Simulation summary

PBEsol predicts that SnZn4Sc3Si (P-6, no. 174) has a volume of 17 Å³/atom. PBEsol gives Cl_Se in BiSc4Te2Se (P2/m, no. 10) (1 out of 4) a density of states within about 0.4 eV of the Fermi level of 0.600 states/eV per atom. r2SCAN+D4 gives a sheet of Th2S2SeH2 an electron affinity of 4.4 eV. rVV10 predicts that a sheet of YFBr2 (Immm, no. 71) (4-layer-thick film) has a cleavage energy of 0.2 J/m2. r²SCAN gives W2Mo4Si3 (C2, no. 5) a reflectance at 589 nm of 52.79 %, a refractive index at 589 nm of 4.738, an extinction coefficient at 589 nm of 2.688, a refractive index at 193 nm of 1.401 and an extinction coefficient at 193 nm of 2.614. TASK predicts that ZrTiSe2Te2 (P2/m) has a density of states within about 0.2 eV of the Fermi level of 0.153 states/eV per atom. r²SCAN gives V_Ge[0] in BaAu2GeSn (P4/nmm, no. 129) (simulation box of 30 atoms) a mean outward shift of the defect site's first shell of neighbours of 0.025 Å and a largest shift of a host atom of 0.383 Å. WC gives Ta substituting for Ca (11-fold site) in Ca2AuGe2 (C2/m) (1 in 12) a density of states within about 0.4 eV of the Fermi level of 0.308 states/eV per atom. HISS predicts that Bi3SbTe6 (010) (P2_1/m, no. 11) (6.5 Å slab) (remark: doubtful: it includes the strain energy of another functional's geometry) has a surface energy of 0.4 J/m2. HSE12 gives aluminum sulfide (100) (C2/m, no. 12) (22.3 Å slab) (remark: doubtful: it includes the strain energy of another functional's geometry) a surface energy of 0.2 J/m2. MS0 gives a sheet of PoBiBr (P3m1) (1 layer) an electron effective mass of 0.13 m_e. SOGGA11 predicts that WRh6Sn (P4/mmm) has a density of states within about 0.4 eV of the Fermi level of 0.696 states/eV per atom.